- P-3m1 Ac2O3(01-11) on I4/mmm Rb2HgO2(101): r2SCAN+rVV10 with HSE06 band edges barrier height for holes going from Ac2O3 to Rb2HgO2 0.0303 eV, barrier height for electrons going from Rb2HgO2 to Ac2O3 1.52 eV
- P21/c Ba3As14 (011) on P63/mmc MoSe2 (0001): r2SCAN+rVV10 with HSE06 band edges barrier height for holes going from Ba3As14 to MoSe2 0.107 eV, barrier height for electrons going from MoSe2 to Ba3As14 0.464 eV
- R-3m RbLaO2 (10-14) on Pm-3m SrTiO3 (100): r2SCAN+rVV10 with HSE06 band edges barrier height for holes going from RbLaO2 to SrTiO3 -0.451 eV, barrier height for electrons going from SrTiO3 to RbLaO2 0.959 eV
- I-42d AgInSe2 (110) on Fm-3m PbSe (110): r2SCAN+rVV10 with HSE06 band edges barrier height for holes going from AgInSe2 to PbSe -0.651 eV, barrier height for electrons going from PbSe to AgInSe2 -0.0796 eV
- R-3m CuRhO2 (01-12) on R-3m CuAlO2 (01-12): r2SCAN+rVV10 with HSE06 band edges barrier height for holes going from CuRhO2 to CuAlO2 0.227 eV, barrier height for electrons going from CuAlO2 to CuRhO2 -0.979 eV
- I-42d AgAlSe2(101) on P-1 In4Sn3O12(001): r2SCAN+rVV10 with HSE06 band edges barrier height for holes going from AgAlSe2 to In4Sn3O12 2.41 eV, barrier height for electrons going from In4Sn3O12 to AgAlSe2 1.94 eV
- I4mm Pb2ZrTiO6 (110) [perovskite (100)] on F-43m TiPtGe (100): r2SCAN+rVV10 with HSE06 band edges barrier height for holes going from Pb2ZrTiO6 to TiPtGe -2.47 eV
- Cmc21 Mg2PN3(100) on P42/mnm NiF2(101): r2SCAN+rVV10 with HSE06 band edges barrier height for holes going from Mg2PN3 to NiF2 1.77 eV, barrier height for electrons going from NiF2 to Mg2PN3 0.928 eV
- Pnnm Bi2O2S(021) on P-3m1 CaZn2P2(0001): r2SCAN+rVV10 with HSE06 band edges barrier height for holes going from Bi2O2S to CaZn2P2 -1.26 eV, barrier height for electrons going from CaZn2P2 to Bi2O2S -1.42 eV
- P63mc ZnO(11-20) on P4/nmm SnO(001): r2SCAN+rVV10 with HSE06 band edges barrier height for holes going from ZnO to SnO -1.64 eV, barrier height for electrons going from SnO to ZnO 0.639 eV
- Fd-3m Ge (100) on P42/nmc HfO2 (001): r2SCAN+rVV10 with HSE06 band edges barrier height for holes going from Ge to HfO2 4.70 eV, barrier height for electrons going from HfO2 to Ge -0.936 eV; vs observed: the interface of Ge with HfO2: valence band offset 3 eV (Ge's edge is the higher, film, oxide grown by MOCVD, internal photoemission), conduction band offset 2 eV (HfO2's edge is the higher, ALD film, internal photoemission)
- I-4 Cu2ZnSnS4(100) on Cmcm Ta3N5(110): r2SCAN+rVV10 with HSE06 band edges barrier height for holes going from Cu2ZnSnS4 to Ta3N5 1.28 eV, barrier height for electrons going from Ta3N5 to Cu2ZnSnS4 0.371 eV
- Pm-3m PbTiO3(100) on I-4 Cu2ZnSnS4(100): r2SCAN+rVV10 with HSE06 band edges barrier height for holes going from PbTiO3 to Cu2ZnSnS4 -0.286 eV, barrier height for electrons going from Cu2ZnSnS4 to PbTiO3 1.09 eV
- P-3m1 MgO2H2 (0001) on P63/mmc WS2 (0001): r2SCAN+rVV10 with HSE06 band edges barrier height for holes going from MgO2H2 to WS2 -0.507 eV, barrier height for electrons going from WS2 to MgO2H2 4.53 eV
- P42/mnm SnO2 (110) on C2/m In2Ge2O7 (010): r2SCAN+rVV10 with HSE06 band edges barrier height for holes going from SnO2 to In2Ge2O7 -0.196 eV, barrier height for electrons going from In2Ge2O7 to SnO2 -1.22 eV
- F-43m ZnS (110) on Pnma Sb2S3 (100): r2SCAN+rVV10 with HSE06 band edges barrier height for holes going from ZnS to Sb2S3 -0.294 eV, barrier height for electrons going from Sb2S3 to ZnS 1.33 eV
- Aea2 Si2CN4 (100) on Pnma SrCaSn (100): r2SCAN+rVV10 with HSE06 band edges barrier height for holes going from Si2CN4 to SrCaSn -3.51 eV, barrier height for electrons going from SrCaSn to Si2CN4 1.64 eV
- I4/mmm SrO2(001) on I41/amd In2S3(001): r2SCAN+rVV10 with HSE06 band edges barrier height for holes going from SrO2 to In2S3 0.286 eV, barrier height for electrons going from In2S3 to SrO2 3.06 eV
- Pnma CaTiO3 (001) on P21/c Sr2B2O5 (001), lattice match 2: r2SCAN+rVV10 with HSE06 band edges barrier height for holes going from CaTiO3 to Sr2B2O5 0.816 eV, barrier height for electrons going from Sr2B2O5 to CaTiO3 -1.42 eV
- R3m ZrCl2 (0001) on Fddd Ag2SO4 (001): r2SCAN+rVV10 with HSE06 band edges barrier height for holes going from ZrCl2 to Ag2SO4 2.25 eV, barrier height for electrons going from Ag2SO4 to ZrCl2 0.454 eV
- Pnma LaYO3 (110) on P63/mmc InGaO3 (0001): r2SCAN+rVV10 with HSE06 band edges barrier height for holes going from LaYO3 to InGaO3 0.636 eV, barrier height for electrons going from InGaO3 to LaYO3 3.69 eV
- R-3c InF3 (01-12) on P-4m2 Ga2AsP (100) [zincblende (110)]: r2SCAN+rVV10 with HSE06 band edges barrier height for holes going from InF3 to Ga2AsP -5.17 eV, barrier height for electrons going from Ga2AsP to InF3 -0.497 eV
- P-3m1 TiS2 (0001) on Ia-3 Tm2O3 (110): r2SCAN+rVV10 with HSE06 band edges (remark: 4f levels left out) barrier height for holes going from TiS2 to Tm2O3 0.720 eV, barrier height for electrons going from Tm2O3 to TiS2 -4.31 eV
- Fddd Sc2Se3(001) on Fm-3m NaI(110): r2SCAN+rVV10 with HSE06 band edges barrier height for holes going from Sc2Se3 to NaI 1.01 eV, barrier height for electrons going from NaI to Sc2Se3 -2.21 eV
- Fm-3m CeO2 (111) on R-3m YOF (0001): r2SCAN+rVV10 with HSE06 band edges barrier height for holes going from CeO2 to YOF -0.365 eV, barrier height for electrons going from YOF to CeO2 -3.55 eV
- F-43m BeSe (110) on P63/mmc WSe2 (0001), lattice match 2: r2SCAN+rVV10 with HSE06 band edges barrier height for holes going from BeSe to WSe2 -1.34 eV, barrier height for electrons going from WSe2 to BeSe 0.583 eV
- F-43m GaN (110) on P-4m2 CdZnTe2 (100) [zincblende (110)]: r2SCAN+rVV10 with HSE06 band edges barrier height for holes going from GaN to CdZnTe2 -1.27 eV, barrier height for electrons going from CdZnTe2 to GaN 0.207 eV
- I41/amd TiO2(112) on Pm-3m TlBr(100): r2SCAN+rVV10 with HSE06 band edges barrier height for holes going from TiO2 to TlBr -3.19 eV, barrier height for electrons going from TlBr to TiO2 -1.45 eV
- Fd-3m C (100) on I4/mmm Ba4As2O (001): r2SCAN+rVV10 with HSE06 band edges barrier height for holes going from C to Ba4As2O -1.67 eV, barrier height for electrons going from Ba4As2O to C 2.50 eV
- F-43m InP (110) on F-43m LiZnN (110): r2SCAN+rVV10 with HSE06 band edges barrier height for holes going from InP to LiZnN 0.231 eV, barrier height for electrons going from LiZnN to InP -0.286 eV
- Fm-3m MnS (100) on I4/mmm Ba2ZrS4 (001): r2SCAN+rVV10 with HSE06 band edges barrier height for holes going from MnS to Ba2ZrS4 1.10 eV, barrier height for electrons going from Ba2ZrS4 to MnS 2.56 eV
- I-42d CuAlS2 (110) on Fd-3m C (110), lattice match 2: r2SCAN+rVV10 with HSE06 band edges barrier height for holes going from CuAlS2 to C 0.0420 eV, barrier height for electrons going from C to CuAlS2 -2.13 eV